monoclinic ordered PdTe1.5Se0.5 (C2/m, No. 12)
functional: r²SCAN+rVV10
width of the hyperbolic region: 0.00 eV
⟨ε_2^inter⟩ (800–2500 nm): 28

orthorhombic CaCu10Ag (Pmmm, No. 47)
functional: r2SCAN
width of the hyperbolic region: 0.00 eV
⟨ε_2^inter⟩ (800–2500 nm): 31

rhombohedral PdPtAgAu (R3m, No. 160)
functional: r2SCAN
width of the hyperbolic region: 0.00 eV
⟨ε_2^inter⟩ (800–2500 nm): 46

tetragonal NiPdZn2 (P4/mmm, No. 123)
functional: r2SCAN
width of the hyperbolic region: 0.00 eV
⟨ε_2^inter⟩ (800–2500 nm): 20